{"compound": "Ir(N) Σ11 (113)/[1-10] symmetric tilt grain boundary, fcc Ir host with N at the boundary", "system": "ground-state solute position, one solute per 0.86 nm² of boundary", "method": "r2SCAN meta-GGA", "minimum N-Ir distance from the solute [Å]": 1.95, "Bader charge on the N solute atom [e]": -0.99, "site volume of the N solute from Voronoi tessellation [Å^3]": 10.0}